Simulation summary

AlN (space group P63mc) doped with 3.0×10²¹ cm⁻³ Te (6.25% of the N sublattice), periodic array of neutral dopants, at the undoped r2SCAN lattice, no spin-orbit coupling by r2SCAN meta-GGA (remark: not checked against measurements; the structure may be peculiar to so small a cell) → calculated band center of the majority-spin Te p states within the gap relative to E_VBM 0.84 eV, calculated bottom of the majority-spin Te p level in the gap above the valence band edge 0.52 eV, calculated E_top of the majority-spin Te p gap level − E_VBM 1.33 eV, electron occupancy of the spin-up (majority) Te p level in the gap 100 %, Te weight of the majority-spin Te p gap level 48 %